Calculated properties

We ran r2SCAN meta-GGA on Al4Pd2Y (#62) and found that its partial DOS of Y 4d states at E_F per eV and Y atom is 0.65, its partial DOS of Pd 4d states at E_F per eV and Pd atom is 0.14 and its partial DOS of Al 3p states at E_F per eV and Al atom is 0.29.